Simulation summary

Compound  Space group  System  Method  Remark  Result
KHg2  Imma  La substituting for K, 1 in 8  PET-OMAD-S (machine-learned potential)  -  energy of substitution -0.32 eV
cubic Co7 Ge6 Hf4  Im-3m, No. 229  neutral Hf vacancy (VHf), calculated in a cell of 34 atoms  AM05  -  DOS within ~0.4 eV of EF 0.494 states/eV per atom
monoclinic Ge1 N4 Si2(0 1 0) surface  P21/m, No. 11  thickness t = 4.4 Å  PET-OMAD-S (machine-learned potential)  -  surface formation energy 2.66 J m⁻²
cubic Co1 Fe1(1 1 0) surface  Pm-3m, No. 221  thickness t = 3.9 Å  LDA  -  work function 5.15 eV
ZrTi2  P-6m2  (11-20) surface, 11.7 Å film  PBEsol  -  work function 4.34 eV
TiBr4  C2/c  S substituting for Br (1-fold site), 12.5% S  HSE06  -  calculated highest occupied to lowest unoccupied eigenvalue gap 1.072 eV; net magnetic moment of the simulation cell (spin only) 1 Bohr magnetons; largest atomic spin magnetic moment 0.317 Bohr magnetons
NaH3SeO5  Cc  -  r²SCAN  -  volume 11.5 Å^3/atom
orthorhombic Br2 Cl3 Cs3 I1 Rb3  Cmm2, No. 35  Br-site S (SBr), sublattice concentration 1/6  PBEsol  -  a 5.785 Å; lattice parameter b 17.38 Å; lattice constant c 8.313 Å; average distance from the dopant site to its 14 nearest neighbors 3.813 Å; change in average atomic volume -0.654 %
monoclinic Cd1 I4 Mg1  C2/m, No. 12  -  PET-OMat-S+D3(BJ) (machine-learned potential)  -  ΔHf -1.12 eV per atom
Ti4Al2CN  P-3m1  (11-20) surface, 7.6 Å film  LDA  doubtful: it includes the strain energy of another functional's geometry  surface formation energy 2.68 J m⁻²
monoclinic Al2 Ga1 In1 O6  Cm, No. 8  -  rSCAN  -  reciprocal of the direction-averaged inverse hole effective mass 3.464 m_e
CaHBr  P4/nmm  sheet, 1 layer  r2SCAN+D4  -  ionisation energy 7.20 eV